When tetragonal FeIr2Cd3 (No. 123) is calculated with BEEF-vdW (remark: not the ground state), the lowest zone-center optical phonon frequency (negative if imaginary) is 69.84 cm^-1. When Ag2AuGaF6 (C2/m) is calculated with r²SCAN, the lowest zone-center optical phonon frequency (negative if imaginary) is 53.49 cm^-1. When trigonal ScInGaN3 (No. 156) is calculated with r²SCAN, the lowest zone-center optical phonon frequency (negative if imaginary) is 113.0 cm^-1, the direction-averaged lattice contribution to the thermal conductivity at 300 K is 6.194 W/m-K, the 300 K lattice thermal conductivity (LTC) transverse to the c axis is 6.440 W/m-K, the c-axis lattice thermal conductivity at 300 K is 5.700 W/m-K and the isotopically pure lattice thermal conductivity κ_pure at 300 K, averaged over x, y and z is 6.205 W/m-K. When tetragonal Hf3LiAl2 (No. 123) is calculated with GGA-PBEsol, the lowest zone-center optical phonon frequency (negative if imaginary) is 52.38 cm^-1. We ran r²SCAN on orthorhombic InS (No. 58) and found that its lowest zone-center optical phonon frequency (negative if imaginary) is 41.43 cm^-1, its direction-averaged lattice contribution to the thermal conductivity at 300 K is 6.261 W/m-K and its isotopically pure lattice thermal conductivity κ_pure at 300 K, averaged over x, y and z is 6.276 W/m-K. When tetragonal CaCu2SiTe4 (No. 121) is calculated with HSE06, the lowest zone-center optical phonon frequency (negative if imaginary) is 29.91 cm^-1. We ran r²SCAN on cubic Mg4HfGeO8 (No. 216) and found that its lowest zone-center optical phonon frequency (negative if imaginary) is 146.8 cm^-1, its direction-averaged lattice contribution to the thermal conductivity at 300 K is 12.21 W/m-K and its isotopically pure lattice thermal conductivity κ_pure at 300 K, averaged over x, y and z is 12.40 W/m-K. When tetragonal YSi2TaS8 (No. 119) is calculated with GGA-PBEsol, the lowest zone-center optical phonon frequency (negative if imaginary) is -69.93 cm^-1. We ran PET-MAD-S 1.6 (machine-learned potential) on orthorhombic KZrF5 (No. 71) and found that its lowest zone-center optical phonon frequency (negative if imaginary) is -33.69 cm^-1. When double perovskite Rb2NaInF6 is calculated with PET-OMAD-S (machine-learned potential), the lowest zone-center optical phonon frequency (negative if imaginary) is -29.98 cm^-1. We ran BLYP on trigonal LaPbSbO6 (No. 149) (at 15 GPa) and found that its lowest zone-center optical phonon frequency (negative if imaginary) is 42.51 cm^-1, its average high-frequency dielectric constant is 4.486, its n_avg (long-wavelength limit, mean over directions) is 2.118 and its refractive index difference ne − no is -0.178. We ran r²SCAN on moganite (SiO2) and found that its lowest zone-center optical phonon frequency (negative if imaginary) is 62.75 cm^-1, its average high-frequency dielectric constant is 2.374 and its n_avg (long-wavelength limit, mean over directions) is 1.541. In the lab, SiO2 (amorphous, fused silica) shows a refractive index of 1.55 (at 200 nm). In the lab, SiO2 (α-quartz, P3121) shows an electronic permittivity of 2.4.